Calculated properties

With r2SCAN + spin-orbit coupling, we obtain for CuIn5Te8 (P-42m, No. 111) a ΔSO of 0.44 eV, a valence-band spin splitting Δv of 0.00 meV, a valence-band spin-splitting strength αv of 0.17 eV Å, a CB spin splitting of 0.00 meV and a spin-splitting parameter α of the conduction band of 0.11 eV Å.

With r2SCAN, we obtain for KY(BH4)4 (Cmcm, No. 63) a mh* along c of 3.8 m_0, an a-axis hole effective mass of 5.6 m_0 and an effective hole mass parallel to b of 6.4 m_0.